r2SCAN+rVV10 run on a-TiO2 (4.1 OH/nm²), reaction O-H* + HfCp(OMe)3 → O-Hf(C5H5)(OMe)2* + MeOH (HfCp(OMe)3 = (cyclopentadienyl)trimethoxohafnium), in-plane cell area 1.46 nm² (remark: one patch of a glass that a learned potential made) finished: Bader net atomic charge of the reacting H at the saddle point = 0.63 e, Bader net atomic charge of the reacting Hf at the saddle point = 2.58 e
r2SCAN+rVV10 run on a single Ir adatom on monolayer MoSe2, unreacted with the surface (remark: this method missed its lab check; rests on an intact structure that is metastable against reacting with the surface) finished: adatom binding energy Eb, free-atom reference (positive = bound) = 2.89 eV
r2SCAN on r2SCAN+rVV10 geometries run on a free-standing (211) film of 4 cation layers cut from antipolar orthorhombic (Pbca) HfO2, indexed on a 10.0 × 5.2 × 5.0 Å cell, bare (remark: not checked against measurements) finished: surface energy σ (mean of both faces) = 1.38 J m⁻², E_rel (reference: bulk monoclinic P21/c) = 524.6 meV per cation, energy of the parent bulk crystal relative to the bulk monoclinic (P21/c) phase = 44.1 meV per cation, absolute difference in E_vac between the top and bottom surfaces = 0.00 eV
HSE06 ΔSCF on r2SCAN+rVV10 geometries run on clean (-111)-oriented monoclinic ZrO2 surface, surface Zr atom (bonded to 7 O, and to F of the adsorbate; 1.6 Å below the adsorbate-free surface's top heavy atom) beside reacted SiF4 (split into F3Si (on O and Zr) and F (on Zr)), surface coverage 0.75 nm⁻² (remark: its lab check passed, but had no case like this; other products may be lower; less sure for a transition metal in a compound) finished: XPS chemical shift of Zr 3d5/2 from the substrate component = 0.27 eV
r²SCAN run on cubic gallium(III) arsenide, Ru replacing Ga, spin state with total moment 0 μB for defect charge +1 and 1 μB for defect charge 0 (remark: such values missed their lab check) finished: E(q = +1, Req of q = 0) − E(q = +1, Req of q = +1) = 0.14 eV, S (q = +1, from the q = 0 geometry) = 9.4, effective mode energy in charge state +1, one-dimensional +1/0 configuration coordinate = 13 meV, E(q = 0, Req of q = +1) − E(q = 0, Req of q = 0) = 0.14 eV, S (q = 0, from the q = +1 geometry) = 9.5, effective mode energy in charge state 0, one-dimensional +1/0 configuration coordinate = 14 meV
optB88-vdW//rev-vdW-DF2 run on bond-breaking step that turns adsorbed Ti(NH2)Cl into adsorbed Ti(NH)Cl plus hydrogen adatom on N/Ti-terminated TiN(100) (remark: this method puts whole depositions too far uphill) finished: ΔE_rxn (species adsorbed separately) = 0.59 eV
r²SCAN run on polar Pca2₁ Hf0.5Zr0.5O2 containing Sc on 6.25% of cation sites together with compensating O-site vacancies on 1.56% of O sites, (001) film, εxx = εyy = -3%, single SQS cell (Hf15Zr15Sc2O63), lowest unconstrained switching pathway found, 32 f.u. switched (remark: not checked against measurements; the path passes a structure below both polar states) finished: barrier height for polarization switching = 25.9 meV per formula unit
CCSD(T)//ωB97X-D3(BJ) run on electron-induced heterolytic cleavage BH(NH3) → B(NH3)⁺ + H⁻ in the gas phase (remark: not checked against measurements; a ground state's spin is unsure; spin-contaminated) finished: 0 K thermochemical limit for the reaction = 8.62 eV
PBE0-D3(BJ) run on gaseous Si(nBu)Cl3 finished: dipole moment of the molecule, μ = 2.35 D, energy of the highest-lying occupied molecular orbital = -8.79 eV, calculated energy difference between the LUMO and the HOMO = 8.43 eV, E_ZPE = 337.2 kJ/mol, standard molar entropy at 298 K = 440 J/(mol K), harmonic frequency of the mode with the highest IR intensity = 599 cm^-1
r2SCAN+rVV10 run on Lu-substituted wurtzite AlN (8.33% cation-site substitution), (0001) film, εxx = εyy = -1%, single SQS cell (Al44Lu4N48), lowest unconstrained switching pathway found, 48 f.u. switched finished: cell volume per cation at the saddle point = 21.79 Å^3, lattice parameter ratio c/a of the transition-state structure = 1.649, calculated energy band gap (at the transition state) = 4.10 eV
r2SCAN ΔSCF run on amorphous InGaZnO4 of low density (5.24 g/cm³), O atom (neighbours Ga at 1.81 Å (which has 4 O), Ga at 1.86 Å (3 O), In at 2.39 Å (4 O); 3.21 Å from the defect) at an O vacancy holding one H (charge -1; as H on metal; the missing O was bonded to 2 Ga and 1 Zn; nearest metals Ga at 2.0 Å, Ga at 2.2 Å, In at 2.6 Å, Zn at 2.6 Å and Ga at 3.3 Å) (remark: not checked against measurements; a learned potential made the glass; it may ionize in a larger cell; metals trap two of the electrons, and in HSE06 such forms are almost never as stable as charge +1; without the cell's charged background, about 0.2 eV higher per unit of positive charge) finished: O 1s core-level shift (CLS) from the mean O binding energy in the pristine film = -0.77 eV
r2SCAN+rVV10 run on (11-20) surface of α-AlF3, reaction Al* + 3 F* + 2 Al(CH3)3(g) → Al vacancy + 3 AlF(CH3)2(g) at a top Al atom (originally bonded to 5 F), 1.39 nm² slab cell (remark: this method missed its lab check on which materials etch) finished: energy of the overall reaction per atom removed = 3.74 eV
transition-state theory on r2SCAN+rVV10 run on clean W(110) surface, reaction Ru(tmm)(CO)3 → C7H5O3Ru* + H* (by C-H scission; Ru(tmm)(CO)3 = tricarbonyl(trimethylenemethane)ruthenium) at a full inhibitor layer of (dimethylamino)trimethylsilane (bound by SiMe3(NMe2) → SiC5H14N* + ½ H2; 2.0 per nm²), at a gas pressure of 10 Pa, in a 1.48 nm² simulation cell (remark: not checked against measurements; with estimated vibrations) finished: Arrhenius activation energy at 250 °C, relative to the adsorbed state = 0.55 eV, base-10 logarithm of the Arrhenius A factor for reaction from the adsorbed precursor state in s⁻¹ at 250 °C = 10.3, log k (base 10, k in s⁻¹) for the surface reaction from the adsorbed state at 250 °C = 5.1, log10(k_rev/s⁻¹) at 250 °C = 5.4, log10 of the reaction probability at 250 °C = -9.8
r2SCAN+rVV10 run on atomic Cl adsorbed on fluorinated rutile SnO2(110), with 4.7 terminal F and 4.7 bridging F per nm², coverage of 0.78 nm⁻² (remark: not checked against measurements; depends on the slab's thickness) finished: adsorption energy, negative when adsorption is favourable = -0.26 eV, Ead referenced to 0.5 Cl2 = 1.05 eV
ωB97M-V/SMD//B3LYP-D4 run on Zn–O cleavage by HBr(aq) in Zn(OH)(H2O)2–OZn(OH)(H2O)2 (In, Ga, Zn or Sn oxide model cluster, e.g. for IGZO or ITO), 3 extra explicit H2O, [preassociated etchant] = 1 M, via initial coordination of the entering group to the metal (remark: this method missed its lab check; includes the metal's uptake of water; the metal may hold too few waters; forms with a further bridge, which can be much lower, were left out) finished: complexation free energy at 25 °C (reactant complex minus separated reactants) = -63.4 kJ/mol, relative Gibbs free energy of TS1 (Zn-Br bond making, Zn-O bond breaking, 25 °C, separated reactants = 0) = -49.7 kJ/mol, ΔG of the intermediate vs. separated reactants (bond intact, new ligand other than H2O on the metal, 25 °C) = -87.3 kJ/mol, Gibbs energy of the second transition state relative to the separated reactants (Zn-O forms and Zn-O breaks, 25 °C) = -50.4 kJ/mol, Gibbs free energy of the product complex relative to the separated reactants at 25 °C = -74.4 kJ/mol
ωB97M-V//ωB97X-D3(BJ) run on the gas-phase dissociation RhCp(NMe3)⁺ → RhCp + NMe3⁺ (remark: not checked against measurements) finished: dissociation energy D_0 = 3.33 eV
r²SCAN run on regular Si-O bond near the interface of SiO2 on the polar faces of 4H-SiC, 0.1 Å into the amorphous SiO2 from interface 1, the Si face, (0001), of 4H-SiC against SiO2, total charge 0, reaction: Si-O + H2 → Si-H + H-O (remark: one path at one site in one model; not checked against measurements) finished: relative energy of the transition state (zero: separated neutral site and H2 gas molecule) = 2.52 eV, EFS − E(site⁰) − E(H2, gas) = 1.74 eV
r²SCAN run on amorphous multicomponent oxide with In, Ga and Zn cations in a mole ratio of 3:1:2, 20 O atoms (those within 4 Å of the defect) at an O vacancy holding one H (charge -1; as H on metal; the missing O was bonded to 2 In and 2 Zn; nearest metals In at 1.3 Å, In at 1.7 Å, In at 2.8 Å, Zn at 3.8 Å and Ga at 3.8 Å) (remark: not checked against measurements; a learned potential made the glass; metals trap two of the electrons, and in HSE06 such forms are almost never as stable as charge +1; without the cell's charged background, about 0.2 eV higher per unit of positive charge) finished: average initial-state O 1s BE shift vs. the same atoms in the defect-free cell = -0.14 eV
PBE0-D3(BJ) run on gas-phase reaction W(NEtMe)6 + H2O → W(NEtMe)5(OH) + HNEtMe (remark: not checked against measurements) finished: reaction enthalpy at 298 K = -46.1 kJ/mol, ΔS(298 K, 1 bar) for the reaction = 61 J/(mol K)
ωB97M-V/SMD//B3LYP-D4 run on second transition state in the aqueous cleavage of the Ge-Si bond of Ge(OSiH3)3-SiH3 (a cluster model of SiGe under its native oxide) by HF2⁻, 3 further explicit waters, etchant at 1 mol/L, associative path; at this point: Ge-F forms and H transfer finished: WBI of the Ge–Si bond to the leaving group = 0.89, net atomic charge of the germanium centre from intrinsic atomic orbitals = 1.33 e, partial charge on the leaving silicon from intrinsic atomic orbital analysis = 0.41 e, Ge-F Wiberg bond order (forming bond) = 0.20
rev-vdW-DF2 run on Al(CH3CH(CH2)CH3)2(EtCp) adsorbed on Al/Ni-terminated NiAl(110) (remark: this method missed its lab check on binding energies; some starts fell apart, so it may be short-lived) finished: harmonic Gibbs free energy of adsorption at 10 Pa and 200 °C = 0.23 eV, harmonic Gibbs free energy of adsorption at 10 Pa and 300 °C = 0.54 eV, harmonic Gibbs free energy of adsorption at 10 Pa and 400 °C = 0.84 eV
RPBE//r2SCAN+rVV10 run on 2×1-reconstructed Si(001), otherwise H-terminated, reaction SnH3* → SnH* + H2(g) (elimination from an adsorbed fragment; the group's H leaves with one of its own H atoms) at the two atoms of one dimer (Si-SnH3 and Si-H), in-plane supercell area 2.36 nm² (remark: not checked against measurements; the surface rearranged as it relaxed) finished: reaction energy including product desorption = 0.42 eV, reaction energy with products still adsorbed = 0.43 eV, energy required to desorb the gaseous product = -0.01 eV
RPBE//rev-vdW-DF2 run on HCOOH* → HCO* + OH* on Co(0001) (remark: not checked against measurements) finished: ΔE_rxn (species adsorbed separately) = 0.14 eV
rev-vdW-DF2 run on the reaction OH* → H* + O* on Mo(110) finished: TS O···H distance (bond cleavage) = 1.16 angstrom, ν‡ (magnitude of the imaginary frequency, fixed slab) = 1055 cm^-1, net adsorbate charge at the transition state from Bader analysis = -0.86 e, zero-point energy correction to the forward activation energy = -0.18 eV